DFT results

Q: What does HSE06 on r2SCAN+rVV10 geometries give for a one-layer AlInS2Se sheet isostructural with α-In2Se3, atomic layers S-Al-Se-In-S counted from the bottom (coherent reversal path at constant lattice, polar (tetrahedral site at bottom) form) (remark: not checked against measurements; not at this method's own saddle)?
A: The switching barrier (from the polar form) is 118.98 meV per 5-atom cell.

Task: estimate the LDA result for an α-In2Se3-type monolayer of Ga2SSe2 (S-Ga-Se-Ga-Se from the bottom) (the polar form is the one with its fourfold metal below, uniform polarization reversal at fixed lattice) (remark: not checked against measurements; the gap closes away from the polar form, so it's sensitive to the k-mesh).
Answer: switching barrier (from the polar form) 109.56 meV per 5-atom cell and switching barrier (back from the reversed form) 77.57 meV per 5-atom cell

Task: estimate the r2SCAN result for a one-layer GaInSSe2 sheet isostructural with α-In2Se3, atomic layers Se-Ga-S-In-Se counted from the bottom (coherent reversal path at constant lattice, polar (tetrahedral site at bottom) form) (remark: not checked against measurements; just the reversed form's energy, as that has little or no well).
Answer: switching barrier (from the polar form) 606.25 meV per 5-atom cell and switching barrier (back from the reversed form) 0.00 meV per 5-atom cell

Task: estimate the r2SCAN result for α-In2Se3-type monolayer AlGaSe3 (Se-Al-Se-Ga-Se, bottom to top) (coherent reversal path at constant lattice, polar (tetrahedral site at bottom) form) (remark: not checked against measurements).
Answer: switching barrier (from the polar form) 3.66 meV per 5-atom cell and switching barrier (back from the reversed form) 336.37 meV per 5-atom cell